DFT results

[HSE] magnesium indium fluoride MgIn₂F₄ (P4₂/mbc, No. 135), carriers: holes: m_h* in the lightest direction (HSE06) = 1.01 m0, m_h* in the heaviest direction (HSE06) = 4.00 m0, HSE06 hole DOS mass = 4.36 m0, assured HSE06 hole DOS effective mass = 4.36 m0, valence band complexity factor N_v*K* from HSE06 = 5.8, assured hole Fermi surface complexity factor (HSE06) = 5.8
[HSE] Tl2BeIn4F8 (P-4n2), carriers: holes: m_h* in the lightest direction (HSE06) = 1.54 m0, m_h* in the heaviest direction (HSE06) = 2.64 m0, HSE06 hole DOS mass = 1.86 m0, assured HSE06 hole DOS effective mass = 1.86 m0, valence band complexity factor N_v*K* from HSE06 = 1.1, assured hole Fermi surface complexity factor (HSE06) = 1.1